First-principles data

Task: estimate the r²SCAN result for scheelite-type YVO4.
Answer: shear modulus 64 GPa and Young's modulus 169 GPa
As measured, YVO4 (I41/amd) has a Young's modulus of 133 GPa.

Task: estimate the r²SCAN result for V12AuGa3 (space group No. 47).
Answer: shear modulus 76 GPa and Young's modulus 194 GPa

Task: estimate the r²SCAN result for Hf4MoN4 (space group No. 87).
Answer: ratio of the second-greatest to the greatest of the three principal plasma energies 1, share of sunlight that a flat surface absorbs 42 %, transmittance of daylight through a film 10 nm thick 25 %, plasmonic quality −ε1/ε2 at 633 nm 0.01, reflectance at 633 nm 57 % and contrast of the reflectance between polarisations at 633 nm 19 points

Q: What does r2SCAN+rVV10 give for CaAg6Ge2 (space group P4/mmm)?
A: The spin polarisation of the current, negative for the minority spin is 0.00 %, the root-mean-square Fermi velocity is 8.57 10⁵ m/s, the lowest plasma frequency of any direction is 5.39 eV, the resistivity times mean free path is 14.7 10⁻¹⁶ Ω m², the resistivity times mean free path, along the best axis is 13.5 10⁻¹⁶ Ω m² and the resistivity times mean free path, along the worst axis is 15.3 10⁻¹⁶ Ω m².

Q: What does Boltzmann transport at a constant relaxation time (r2SCAN's bands fitted to HSE06's, with spin-orbit coupling) give for alpha-ScO(OH) (space group No. 62) (temperature: 300, bands: hse06, doping: 19)?
A: The Seebeck coefficient with 10¹⁹ holes per cm³ at 300 K from the bands alone is 410 μV/K, the conductivity mass with 10¹⁹ holes per cm³ at 300 K is 2.25 mₑ, the complexity factor with 10¹⁹ holes per cm³ at 300 K is 1.1, the peak power factor with holes at 300 K for 10 fs is 6.5 μW/(cm K²), the peak power factor with holes at 300 K for 10 fs along the best axis is 8.5 μW/(cm K²) and the ratio of the best axis's peak power factor with holes at 300 K to the worst axis's at that doping is 2.1.

Q: What does PBEsol with the coupling to phonons, with spin-orbit coupling give for C15 HfW2?
A: The Sommerfeld coefficient γ, with spin-orbit coupling is 3.54 mJ/(mol K²).

Q: What does r²SCAN give for langasite-type La3Ga5GeO14 (remark: without LO-TO splitting)?
A: The highest zone-center phonon is 772 cm-1.

Task: estimate the r²SCAN result for the (150) facet of ErNiSn4 (space group No. 65) (no spin).
Answer: surface energy 0.75 J/m2

Q: What does an independent-particle absorption spectrum (r2SCAN, shifted to HSE06's gap) give for AgCuAl2Te4 (space group I-4)?
A: The computed height of the onset of absorption above the band gap is 0.13 eV, the birefringence at 589 nm is 0.033 and the refractive index at 589 nm is 3.11.

Task: estimate the phonons at Γ and the response to a field (r2SCAN+rVV10) result for Sr5Sn2P6 (space group No. 55).
Answer: static permittivity, as AMSET was given it 15.6 and polar phonon's effective energy 30 meV

Q: What does HSEsol give for Sr2MgP2 (space group Cmc21)?
A: The electronic permittivity is 6.81, the lowest optical vibration at Γ is 87 cm⁻¹ and the highest vibration at Γ, with the longitudinal shift is 379 cm⁻¹.

Q: What does Boltzmann equation in the hybrid HSE06 give for CaAs2O6 (space group No. 162) (temperature: 300)?
A: The mean lattice thermal conductivity at 300 K by the Boltzmann equation in HSE06 is 17.95 W/(m K), the lattice thermal conductivity in its worst direction at 300 K by the Boltzmann equation in HSE06 is 7.50 W/(m K), the ratio of the best direction's lattice thermal conductivity to the worst's at 300 K by the Boltzmann equation in HSE06 is 3.09, the mean width of the phonons, as a share of their frequency, at 300 K by the Boltzmann equation in HSE06 is 0.82 % and the share of the lattice thermal conductivity that is tunnelling between modes at 300 K by the Boltzmann equation in HSE06 is 1.81 %.